When Ga2SiGeTe2 (space group Cm) is calculated with hybrid DFT (HSE06) (remark: doubtful: it includes the strain energy of another functional's geometry), the energy of mixing from GaGeTe and GaSiTe in the R-3m structure is 2.088 meV/atom.